Computed values

Si(110) slab with H atoms on the remaining surface sites, band of the bend of SiH bonded to three Si (4 modes per cell) at the reacting site before the step BH3(g) → BH2* + H* (at two bonded surface atoms (bare Si and bare Si)), 1.3 nm² cell / r2SCAN+rVV10 / harmonic wavenumber (intensity-weighted mean): 625 cm-1 / harmonic wavenumber with D in place of H: 466 cm-1
OH-terminated α-cristobalite SiO2(101) with 4.9 single Si-OH groups per nm², band of the O-H stretch of OH bonded to Si (the lower in wavenumber of 2 such; one mode per cell) at the reacting site after the step Hf-O-H* + HfCl4 → Hf-O-HfCl3* + HCl (earlier: HfCl4 binds at O-H and loses Cl as HCl, then H2O replaces the grafted group's Cl with OH, releasing HCl (three times)), 1.6 nm² cell / r2SCAN+rVV10 (remark: such values missed their lab check in r2SCAN+rVV10; the product may have lower forms) / harmonic wavenumber: 3745 cm-1 / anharmonic wavenumber (Morse estimate): 3553 cm-1 / harmonic wavenumber with D in place of H: 2728 cm-1